r²SCAN+rVV10 run on CuScS2 in P3m1, no. 156 finished: shear modulus = 41 GPa, Young's modulus = 107 GPa
r²SCAN+rVV10 run on CdSnP2 chalcopyrite finished: bulk modulus = 68 GPa
DFT (r2SCAN) run on Nd2Ti2O7 in P21 finished: shear modulus = 79 GPa, Young's modulus = 202 GPa
Boltzmann transport at a constant relaxation time (r²SCAN's bands fitted to HSE06's, with spin-orbit coupling) run on Ba3PbTe4 in Pmmm, temperature: 600, bands: hse06, doping: 21 finished: Seebeck coefficient with 10²¹ electrons per cm³ at 600 K from the bands alone = -30 μV/K, conductivity mass with 10²¹ electrons per cm³ at 600 K = 0.38 mₑ, complexity factor with 10²¹ electrons per cm³ at 600 K = 1.5, peak power factor with electrons at 600 K for 10 fs = 48.0 μW/(cm K²), peak power factor with electrons at 600 K for 10 fs along the best axis = 139.6 μW/(cm K²), ratio of the best axis's peak power factor with electrons at 600 K to the worst axis's at that doping = 91.4